DFT results

## gallium(III) nitride in P63mc, no. 186, Sb substituting for Ga at the I2 intrinsic stacking fault on (0001), charge state 0
r²SCAN results
Bader charge of Sb (on the site nearest the fault plane): 1.54 e
distance from Sb to its nearest atom (on the site nearest the fault plane): 2.101 Å
Bader charge of Sb (far from the fault): 1.59 e
distance from Sb to its nearest atom (far from the fault): 2.131 Å
relaxation volume (far from the fault): 11.7 Å³

## copper in Fm-3m, no. 225, brittle cleavage along a (100) sheet of Sb solutes occupying Cu lattice sites, Γ_Sb = 3.92 nm⁻² (1 per 4 primitive 2D cells), cell charge q = 0, cleavage between atomic planes spaced by 1.79 Å, pre-cleavage state with Sb in the host
r²SCAN results
Bader charge of Sb: 0.12 e
shortest Sb-Cu distance: 2.527 Å
expansion normal to the sheet: 0.42 Å

## one Sb atom on a perfect, vacancy-free 1H-NbS2 ML sheet (freestanding), as adsorbed
rev-vdW-DF2 results
Bader charge of Sb: 1.00 e
Hirshfeld moment of Sb: 0.00 μB
net spin moment: 0 μB
shortest Sb-S distance: 2.52 Å
shortest Sb-Nb distance: 2.98 Å

## Sb single atom on suspended monolayer h-BN containing a four-atom vacancy cluster (B + 3 nearest neighbours), as adsorbed
r²SCAN+rVV10 results
Bader charge of Sb: 0.12 e
Hirshfeld moment of Sb: 0.75 μB
net spin moment: 1 μB
shortest Sb-B distance: 2.23 Å

## Sb adatom on a free-standing GaSe monolayer containing a single top-layer Se vacancy, adsorbed from above
r²SCAN+rVV10 results
Bader charge of Sb: -0.24 e
Hirshfeld moment of Sb: 0.49 μB
net spin moment: 1 μB
shortest Sb-Ga distance: 2.56 Å

## interstitial Sb atom in porous organosilicate glass (SiCOH) with two methyls per three Si atoms, 0 charge state, average over supercells
r²SCAN results
remark: the glass is a bond-switching model
Bader charge of Sb (at the start of migration): 0.46 e
net spin moment (at the start of migration): 1 μB
distance from Sb to its nearest atom (at the start of migration): 2.02 Å
strain energy of the glass (at the start of migration): 4.41 eV

## zinc telluride in F-43m, no. 216, Sb_Te at the (111) intrinsic stacking fault, charge state -1
r²SCAN results
Bader charge of Sb (on the site nearest the fault plane): -0.48 e
distance from Sb to its nearest atom (on the site nearest the fault plane): 2.555 Å
Bader charge of Sb (far from the fault): -0.48 e
distance from Sb to its nearest atom (far from the fault): 2.551 Å

## one Sb atom on free-standing monolayer 1H-WS2 with two neighbouring S vacancies in the upper face, where it lands from above
r²SCAN+rVV10 results
Bader charge of Sb: 0.09 e
Hirshfeld moment of Sb: 0.21 μB
net spin moment: 1 μB
shortest Sb-W distance: 2.73 Å